Computed values

compound & space group & method & bulk modulus K [GPa] & experiment \\
\hline
Ba2SrTiAl2O9 & #164 & MACE-MPA-0 (machine-learned potential) & 155 & - \\
Sn2GeTe2Se2 & #12 & PET-OMAD-S (machine-learned potential) & 45 & - \\
ZrCoGe & #129 & GGA-PBEsol & 166 & - \\
Fe2Co4CGe2 & I4/mmm & GGA-PBEsol & 260 & - \\
NaLiMg4In2Se8 & #6 & PET-OMAD-S (machine-learned potential) & 38 & - \\
Sc2Se2Te & #71 & SG4 & 45 & - \\
ZnIn2S4 & #111 & GGA-PBEsol & 43 & - \\
PtNi3Al6 & #156 & GGA-PBEsol & 146 & - \\
Rh3Ni & #69 & PET-OMat-S (machine-learned potential) & 235 & - \\
RbBaHgBi & F-43m & MACE-MPA-0+D3(BJ) (machine-learned potential) & 26 & - \\
Ta5W4Pd & #123 & PET-MAD-S 1.6 (machine-learned potential) & 188 & - \\
γ-H4NBr & P4/nmm & HSE06+D3 & 15 & H4NBr (cubic, Pm-3m): bulk modulus = 17.3 GPa (single crystal, 298 K) \\
Ti3Ta2C4 & #12 & SevenNet-l3i5 (machine-learned potential) & 216 & - \\
AgSi2P3 & #8 & GGA-PBEsol & 95 & - \\
Co6AlAgCu6 & Pm & EAM (force field) & 123 & - \\
Ta2NbIn2Se6 & #155 & MACE-MPA-0 (machine-learned potential) & 42 & - \\
TaNbO5 & #8 & GGA-PBEsol & 64 & - \\
Ta4Ir5 & #139 & MACE-MPA-0 (machine-learned potential) & 258 & - \\
CdZn2Se2Te & #156 & GGA-PBEsol & 54 & - \\
Ti3VTe8 & #166 & rVV10 & 30 & - \\
Sr2LaAg6 & P6/mmm & GGA-PBEsol & 51 & - \\
InGa2BP4 & Pm & PET-OMAD-S (machine-learned potential) & 86 & - \\
Ge5SiC & Imm2 & GGA-PBEsol & 89 & - \\
KBaSb & P63/mmc & AM05 & 25 & - \\